First-principles data

[vdW-DF-C09] Cu1 Ti2 (I4/mmm): calculated energy gap = 0.0 eV